Calculated properties

| Compound | Space group | System | experiment | Method | Remark | Result |
|---|---|---|---|---|---|---|
| sinoite (Si2N2O) | - | +4.5% biaxial strain parallel to (001) | - | GGA-PBEsol | - | ΔE vs. the undeformed cell 53.78 meV per atom; mean in-plane stress (negative in compression) 15.86 GPa |
| SrGeN2O8 | C2/m, no. 12 | - | - | HSE | - | calculated bandgap 5.06 eV |
| Fe3Al2Si | P-3m1 | - | - | PET-OMat-S (machine-learned potential) | - | ΔH_f -0.42 eV/atom |
| Zn2HfO4 | Fd-3m, no. 227 | - | - | r²SCAN | - | lowest ω_opt(Γ) (< 0 if imaginary) 109.0 cm⁻¹; isotropic average of the lattice thermal conductivity tensor at 300 K 8.739 W/m-K; mean κ_lat of the monoisotopic crystal at T = 300 K 8.794 W/m-K |
| ScNiGe | P63mc, no. 186 | - | - | r²SCAN | - | ΔH_f -0.81 eV/atom |
| CuAu-type CuInS2 | - | under biaxial strain of +3% in the (100) plane, other dimensions fixed | - | r²SCAN | doubtful | lowest ω_opt(Γ) (< 0 if imaginary) 66.76 cm⁻¹ |
| In2Al2SeTe3 | P3m1 | - | - | vdW-DF | - | average volume per atom 35.7 Å3/atom |
| scheelite-type YVO4 | - | -1% biaxial strain parallel to (100) | unstrained YVO4 (tetragonal, I41/amd): refractive index 2.1 (single crystal, average index) | GGA-PBEsol | - | lowest ω_opt(Γ) (< 0 if imaginary) 149.7 cm⁻¹; mean high-frequency relative permittivity 5.108; directionally averaged long-wavelength refractive index 2.260 |
| LiCd2InTe4 | I-42m, no. 121 | - | - | N12 | - | electron band mass 0.12 m₀ |
| Cd2Zn3S2Te3 | R3m | - | - | HSE | - | calculated bandgap 0.95 eV |
| CaIn2TiO6 | R3, no. 146 | - | - | r²SCAN | - | cell length a 5.448 angstrom; unit-cell parameter c 14.53 angstrom; crystallographic density D_x 5.517 g/cm³; average distance from each atom to its closest neighbor 2.040 angstrom; shortest O–neighbor distance in the first coordination shell 1.939 angstrom; distance from oxygen to the furthest atom in its first coordination sphere 2.236 angstrom |
| Cr3Co6In2Ga | Immm, no. 71 | - | - | SevenNet-0 (machine-learned potential) | - | ΔH_f 0.05 eV/atom |
| Ba2VO4 | I4/mmm, no. 139 | - | - | PBEsol+SOC | - | net spin moment 0.11 μB/atom |
| Cs2HfF6 | Fm-3m | - | - | LDA | - | lowest ω_opt(Γ) (< 0 if imaginary) 66.53 cm⁻¹ |
| Sr2CoIrIn4 | Amm2, no. 38 | - | - | HSEsol | - | calculated bandgap 0.00 eV |
| ordered NaSn0.5Ge0.5Br3 | R3, no. 146 | - | - | PET-MAD-S 1.6 (machine-learned potential) | doubtful: the cell's symmetry or starting geometry may have kept it from a lower structure | average volume per atom 31.1 Å3/atom |
| ordered Cd0.5Hg0.25Zn0.25Se0.75S0.25 | Pmm2, no. 25 | under biaxial strain of +2.4% in the (001) plane, other dimensions fixed | - | PET-MAD-S 1.6 (machine-learned potential) | - | ΔE vs. the undeformed cell 9.936 meV per atom; mean in-plane stress (negative in compression) 2.380 GPa |
| Pd3FeAg2 | P4/mmm | - | - | HSE | - | average volume per atom 15.6 Å3/atom |
| Nb2GaC | R3m, no. 160 | - | - | r²SCAN | - | DOS near E_F (about ±0.2 eV) 0.379 states/eV per atom; avg. Fermi velocity v_F 4.983 10⁵ m/s; polarization-averaged intraband plasma energy 4.712 eV; Drude plasma frequency for light polarized in the basal plane 5.507 eV; Drude ħω_p (c-axis component) 2.437 eV; ⟨ρλ⟩ (orientational average) 13.02 10⁻¹⁶ Ω m² |
| K2LuInO4 | P2/m | - | - | HSE | - | calculated minimum direct band gap 4.181 eV |
| Ti2Ge5C7 | R3m | -2.4% biaxial strain in the (0001) plane | - | GGA-PBEsol | without LO-TO splitting | highest Γ-point phonon frequency 781 cm⁻¹ |
| ZrTiPbS2 | Cmcm, no. 63 | - | - | SevenNet-l3i5 (machine-learned potential) | without LO-TO splitting | highest Γ-point phonon frequency 440 cm⁻¹ |
| YFClI | R3m, no. 160 | - | - | HSE06+D3(BJ) | doubtful | harmonic mean of the directional hole effective masses 0.618 m₀ |
| ordered Mg0.2Zn0.8S0.6Te0.4 | Imm2, no. 44 | -1% [100] uniaxial strain | - | GGA-PBEsol | - | ΔE vs. the undeformed cell 0.554 meV per atom; uniaxial stress (tension positive) -0.768 GPa |
| Ta4AlGe | I422, no. 97 | - | - | HSE | - | average volume per atom 16.8 Å3/atom |
| SnPS3 | R-3 | -3% uniaxial strain along [11-20], other dimensions held | - | rVV10 | - | calculated minimum direct band gap 1.494 eV |
| LaCuSnS3 | P21/m, no. 11 | -1% biaxial strain parallel to (001) | - | GGA-PBEsol | - | average volume per atom 22.6 Å3/atom |
| C3ClN | P21/m | - | - | vdW-DF3-opt1 | - | average volume per atom 16.4 Å3/atom |
| ordered Al0.75In0.25OCl | Fmm2, no. 42 | - | - | rVV10 | - | ΔH_f -2.26 eV/atom |
| NaLiH4O2BrI | Pm, no. 6 | at 8 gigapascals | - | LDA | - | static k value 6.4 |
| HfMoWC2 | R3m, no. 160 | - | - | r²SCAN | - | ρ_0 × λ (∥ c) 10.66 10⁻¹⁶ Ω m² |
| CuSn | P21/m, no. 11 | - | - | PET-OMat-S (machine-learned potential) | - | lowest ω_opt(Γ) (< 0 if imaginary) 76.07 cm⁻¹ |